With GGA-PBEsol, we obtain for cubic TiMnFePt (space group F-43m, cubic) a lattice constant a of 5.987 Å.